| crystal | symmetry | method | result |
|---|---|---|---|
| WNiSrBaO<sub>6</sub> | No. 216 | r2SCAN+U | principal EFG component V<sub>zz</sub> at the W site -0.101 ×10²¹ V/m²; EFG asymmetry parameter η at the W site 0.00; principal EFG component V<sub>zz</sub> at the O site 3.28 ×10²¹ V/m²; EFG asymmetry parameter η at the O site 0.27; unsigned quadrupole coupling constant (QCC) of O 2.03 MHz; position of the highest-frequency peak in the oxygen NQR spectrum 0.601 MHz |
| Zn<sub>6</sub>Ir<sub>5</sub>Mg | No. 71 | r2SCAN meta-GGA | principal EFG component V<sub>zz</sub> at the Mg site 1.02 ×10²¹ V/m²; EFG asymmetry parameter η at the Mg site 0.46; unsigned quadrupole coupling constant (QCC) of Mg 4.93 MHz; position of the highest-frequency peak in the magnesium NQR spectrum 1.43 MHz |
| In<sub>2</sub>Ba<sub>3</sub> | No. 15 | r2SCAN meta-GGA | principal EFG component V<sub>zz</sub> at the In site -4.91 ×10²¹ V/m²; EFG asymmetry parameter η at the In site 0.73; unsigned quadrupole coupling constant (QCC) of In 91.6 MHz; position of the highest-frequency peak in the indium NQR spectrum 14.6 MHz |
| HgPbSrCl<sub>6</sub> | No. 163 | r2SCAN+rVV10 | principal EFG component V<sub>zz</sub> at the Sr site 1.89 ×10²¹ V/m²; EFG asymmetry parameter η at the Sr site 0.00; unsigned quadrupole coupling constant (QCC) of Sr 13.9 MHz; position of the highest-frequency peak in the strontium NQR spectrum 2.32 MHz; principal EFG component V<sub>zz</sub> at the Pb site 3.04 ×10²¹ V/m²; EFG asymmetry parameter η at the Pb site 0.00 |
| CuY<sub>2</sub>La | No. 123 | r2SCAN meta-GGA | principal EFG component V<sub>zz</sub> at the La site -13.4 ×10²¹ V/m²; EFG asymmetry parameter η at the La site 0.00; unsigned quadrupole coupling constant (QCC) of La 66.6 MHz; position of the highest-frequency peak in the lanthanum NQR spectrum 14.3 MHz; principal EFG component V<sub>zz</sub> at the Y site -1.34 ×10²¹ V/m²; EFG asymmetry parameter η at the Y site 0.00 |
| Cu<sub>2</sub>Rh<sub>2</sub>La<sub>3</sub>Si<sub>4</sub> | No. 71 | r2SCAN meta-GGA | principal EFG component V<sub>zz</sub> at the Rh site 12.6 ×10²¹ V/m²; EFG asymmetry parameter η at the Rh site 0.17; principal EFG component V<sub>zz</sub> at the Cu site -0.55 ×10²¹ V/m²; EFG asymmetry parameter η at the Cu site 0.65; unsigned quadrupole coupling constant (QCC) of Cu 2.93 MHz; position of the highest-frequency peak in the copper NQR spectrum 1.56 MHz |
| UBa<sub>4</sub>S<sub>6</sub> | No. 167 | r2SCAN+rVV10 | principal EFG component V<sub>zz</sub> at the S site 1.42 ×10²¹ V/m²; EFG asymmetry parameter η at the S site 0.85; unsigned quadrupole coupling constant (QCC) of S 2.39 MHz; position of the highest-frequency peak in the sulfur NQR spectrum 1.33 MHz |
| Mn<sub>2</sub>TeSe<sub>3</sub> | No. 6 | r2SCAN+rVV10 | principal EFG component V<sub>zz</sub> at the Te site -4.50 ×10²¹ V/m²; EFG asymmetry parameter η at the Te site 0.28 |